Formula  Case  Method  Remark  Passivation reaction energy (negative if exothermic) exchanging atoms with graphite and H2 molecules (Fermi level at mid-gap of Si0.75Ge0.25) [eV]  ΔE_pass for CH₄ → 1/2 H₂ passivation (exothermic < 0), E_F at midgap of Si₀.₇₅Ge₀.₂₅ [eV]
a Si dangling bond (backed by two Si and one O) with added CH3 near the interface of SiO2 on Si0.75Ge0.25(001) strained to Si  0.8 Å into the Si0.75Ge0.25 from interface 2  DFT-r2SCAN  one site in one model; the site was built around H, so may be tight; a lower structure may be missing; its depth differs with its charge; not checked against measurements  -0.73  0.51